## MnFeNi₂ (space group Cmmm, no. 65), -1.2% biaxial strain in the (100) plane
MEAM (force field) results
strain energy: 3.298 meV per atom
mean in-plane normal stress in the tension-positive convention: -3.840 GPa

## ordered Ga₀.₅Al₀.₅P (space group R3m, no. 160), +4.5% biaxial strain in the (0001) plane, other dimensions held
MACE-MPA-0 (machine-learned potential) results
strain energy: 52.20 meV per atom
mean in-plane normal stress in the tension-positive convention: 8.118 GPa